reaction Rh(EtCp)(CO)2* → Rh(cyclo[C(CHCH3)CHCHCHCH])(CO)2* + H* on Rh(111) precovered with 7.6 CO per nm², cell cross-section 1.57 nm^2
functional: optB88-vdW//rev-vdW-DF2
remark: the same calculation in rev-vdW-DF2 missed its lab check on clean surfaces' barriers
reaction barrier measured from the adsorbed reactant: 0.78 eV
ΔΔE_TS (covered − clean, each vs. gas phase): 0.52 eV

dissociation of adsorbed N₂H₄ into adsorbed NH₂NH and H on PF₃-precovered Ir(111) (2.9 PF₃ per nm²), cell cross-section 1.03 nm^2
functional: optB88-vdW//rev-vdW-DF2
remark: the same calculation in rev-vdW-DF2 missed its lab check on clean surfaces' barriers
reaction barrier measured from the adsorbed reactant: 0.83 eV
ETS − E(separately adsorbed products): 0.99 eV
ΔΔE_TS (covered − clean, each vs. gas phase): -0.02 eV

dissociation step H₂(a) → 2 H(a) over Ru(0001) with an adlayer of 2.9 PF₃ per nm², cell cross-section 1.02 nm^2
functional: r²SCAN+rVV10//rev-vdW-DF2
remark: the same calculation in rev-vdW-DF2 missed its lab check on clean surfaces' barriers
reaction barrier measured from the adsorbed reactant: 0.02 eV
ETS − E(separately adsorbed products): 0.66 eV
saddle-point energy with respect to the gaseous reactant: -0.67 eV
ΔΔE_TS (covered − clean, each vs. gas phase): 0.00 eV